DFT results

r²SCAN gives La3RhIrPdSn3 (P-6) an avg. Bader charge (La) of 1.45 e, an avg. Bader charge (Rh) of -1.06 e, an avg. Bader charge (Ir) of -1.65 e, an avg. Bader charge (Pd) of -1.12 e and an avg. Bader charge (Sn) of -0.17 e.
r²SCAN gives LuGaF6 (Fm-3m) an avg. Bader charge (Lu) of 2.41 e, an avg. Bader charge (Ga) of 2.25 e and an avg. Bader charge (F) of -0.78 e.
r2SCAN+rVV10 gives Sr5Bi3 (P63/mcm) an avg. Bader charge (Sr) of 1.29 e and an avg. Bader charge (Bi) of -2.06 e.
r²SCAN predicts that Rh3PtGa2 (P2/m) has an avg. Bader charge (Rh) of -0.32 e, an avg. Bader charge (Pt) of -0.42 e and an avg. Bader charge (Ga) of 0.69 e.
r2SCAN+rVV10 gives C5H3CdN5O2 (P21/c) an avg. Bader charge (Cd) of 1.36 e, an avg. Bader charge (C) of 0.80 e, an avg. Bader charge (O) of -1.24 e, an avg. Bader charge (N) of -0.65 e and an avg. Bader charge (H) of 0.13 e.
r²SCAN predicts that W2Cr (Cmcm) has an avg. Bader charge (W) of -0.15 e and an avg. Bader charge (Cr) of 0.30 e.
r²SCAN predicts that Sr2RuPt3Ge4 (P-4m2) has an avg. Bader charge (Sr) of 1.42 e, an avg. Bader charge (Ru) of -0.37 e, an avg. Bader charge (Pt) of -1.15 e and an avg. Bader charge (Ge) of 0.25 e.
r2SCAN+rVV10 gives C7H3Li2NO4 (C2/c) an avg. Bader charge (Li) of 0.90 e, an avg. Bader charge (C) of 0.65 e, an avg. Bader charge (O) of -1.33 e, an avg. Bader charge (N) of -1.35 e and an avg. Bader charge (H) of 0.10 e.